First-principles data

Calculations on the (100) face of La2 Mg1 O4 [Pbam] with DFT (r2SCAN) yield a surface energy of 0.67 J/m2.

With r2SCAN+rVV10, we obtain for SiC2 [Pbam] a bulk modulus of 235 GPa.

With r2SCAN, with independent particles, we obtain for Co1 Fe2 S3 [Imm2] (gap: own, wavelength: 193, period: 100, width: 30, height: 150) a film's refractive index n at 193 nm of 2.12 and a film's extinction coefficient k at 193 nm of 1.10.

With r2SCAN+rVV10, we obtain for K18 Pr16 S32 Se3 [P2] a volume of 28.1 Å³/atom.

With r2SCAN+rVV10, we obtain for As4S3 [R3m] a magnetic moment of 0.00 μB/atom.

With DFT (r2SCAN), we obtain for Ca1 Pr1 Se2 [P4/mmm] a volume of 26.8 Å³/atom.

Calculations on CsCl-type PdIn with DFT-PBEsol yield a shear modulus of 35 GPa and a Young's modulus of 96 GPa.

Calculations on Ga2GeO5 [P-1] with hybrid DFT (HSE06) yield a lattice thermal conductivity along a at 300 K by the Boltzmann equation in HSE06 of 9.29 W/(m K), a lattice thermal conductivity along b at 300 K by the Boltzmann equation in HSE06 of 7.64 W/(m K), a lattice thermal conductivity along c at 300 K by the Boltzmann equation in HSE06 of 9.35 W/(m K), a free path beyond which half of the heat is carried at 300 K by the Boltzmann equation in HSE06 of 86.4 nm, a mean lattice thermal conductivity with one isotope of each element at 300 K by the Boltzmann equation in HSE06 of 8.70 W/(m K) and a share of the heat-carrying phonons' scattering that is by four-phonon collisions at 300 K by the Boltzmann equation in HSE06 of 4.3 %.

With r2SCAN+D4, we obtain for ordered Hf<sub>0.5</sub>Ti<sub>0.5</sub>SiTe [P4mm] a formation energy of -0.74 eV/atom.

With Boltzmann equation in r2SCAN+rVV10, we obtain for copper tantalum telluride [P-43m] (temperature: 300) a mean lattice thermal conductivity at 300 K by the Boltzmann equation in r2SCAN of 5.07 W/(m K), a lattice thermal conductivity in its worst direction at 300 K by the Boltzmann equation in r2SCAN of 5.07 W/(m K), a ratio of the best direction's lattice thermal conductivity to the worst's at 300 K by the Boltzmann equation in r2SCAN of 1.00, a mean width of the phonons, as a share of their frequency, at 300 K by the Boltzmann equation in r2SCAN of 1.05 % and a share of the lattice thermal conductivity that is tunnelling between modes at 300 K by the Boltzmann equation in r2SCAN of 1.06 %.

Calculations on Th2CN [R-3m] (spin-orbit: if heavy) with Ziman's formula (on r2SCAN's electron-phonon coupling, with PBEsol's spin-orbit correction) yield a rise of the phonon-limited resistivity with temperature at 300 K in r2SCAN, with any correction for spin-orbit coupling of 0.408 % per K.

With DFT (r2SCAN), we obtain for Al1 F6 Y1 [Fm-3m] a bulk modulus of 100 GPa.

With Boltzmann equation in r2SCAN, with Tl's mass set to 23, we obtain for Tl2GaTi(AsO4)3 [P213] (temperature: 300, mass of: Tl, mass: 23.0) a mean lattice thermal conductivity at 300 K by the Boltzmann equation in r2SCAN, with one element's mass changed of 1.37 W/(m K), a lattice thermal conductivity in its best direction at 300 K by the Boltzmann equation in r2SCAN, with one element's mass changed of 1.37 W/(m K), a lattice thermal conductivity in its worst direction at 300 K by the Boltzmann equation in r2SCAN, with one element's mass changed of 1.37 W/(m K), a ratio of the best direction's lattice thermal conductivity to the worst's at 300 K by the Boltzmann equation in r2SCAN, with one element's mass changed of 1.00, a mean lattice thermal conductivity with one isotope of each element at 300 K by the Boltzmann equation in r2SCAN, with one element's mass changed of 1.37 W/(m K) and a mean width of the phonons, as a share of their frequency, at 300 K by the Boltzmann equation in r2SCAN, with one element's mass changed of 7.39 %.

With DFT (r2SCAN), we obtain for the (001) face of B6 Ba2 Ir3 Os3 Sr1 [I-4m2] a surface energy of 0.79 J/m2.

Calculations on Sc2NbN3 [I4/mmm] (double counting: following, bands: r2scan, kelvin: 600, wavelength: 633) with r2SCAN+DMFT at 600 K with no U on the anions yield a paramagnet's gap in DMFT's optics of 0.0 eV, a reflectance at 633 nm by DMFT of 65 %, an absorption coefficient at 633 nm by DMFT of 41.9 per μm, a weight of the conductivity under 0.5 eV by DMFT, as a share of the bands' of 95 %, a solar absorptance of a metal's flat surface by DMFT of 39 % and a daylight transmittance of a 10 nm film by DMFT of 69 %.

With DFT-PBEsol, we obtain for Ba3 O9 Y4 [R3] a magnetic moment of 0.00 μB/atom.

Calculations on LaNb3O6 [P-62m] (temperature: 300) with Boltzmann equation in PET-MAD, on a structure that the potential relaxed and DFT didn't yield a mean lattice thermal conductivity at 300 K by the Boltzmann equation in a learned potential of 24.77 W/(m K), a lattice thermal conductivity in its best direction at 300 K by the Boltzmann equation in a learned potential of 31.37 W/(m K), a lattice thermal conductivity in its worst direction at 300 K by the Boltzmann equation in a learned potential of 11.58 W/(m K), a ratio of the best direction's lattice thermal conductivity to the worst's at 300 K by the Boltzmann equation in a learned potential of 2.71, a mean lattice thermal conductivity with one isotope of each element at 300 K by the Boltzmann equation in a learned potential of 24.81 W/(m K) and a mean width of the phonons, as a share of their frequency, at 300 K by the Boltzmann equation in a learned potential of 0.48 %.

Calculations on Ga2 Se5 [Pnn2] with hybrid DFT (HSE06) yield a calculated band gap of 2.00 eV.

With r2SCANh, we obtain for Au3 Ga4 Na1 S8 [P1] a formation energy of -0.70 eV/atom.

With r2SCAN+U, we obtain for Fe2 Mo1 O6 [Pbcn] a density of 5.32 g/cm³ and an energy above competing phases of 36 meV/atom.

Calculations on In2GaSiS3 [P-3m1] with an independent-particle absorption spectrum (r2SCAN, shifted to HSE06's gap) yield a calculated height of the onset of absorption above the band gap of 0.08 eV, a birefringence at 589 nm of 0.126 and a refractive index at 589 nm of 2.89.

Calculations on La2 Li1 O6 V1 [C2] with DFT (r2SCAN) yield a density of 5.10 g/cm³, an energy above competing phases of 39 meV/atom and a cohesive energy of 6.33 eV/atom.

Calculations on Cu2 Gd1 Mn1 Ni2 [Imm2] with DFT (r2SCAN) yield a volume of 14.3 Å³/atom.

With r2SCAN+rVV10, we obtain for Hf4 Se8 Zn1 [F-43m] a volume of 23.9 Å³/atom.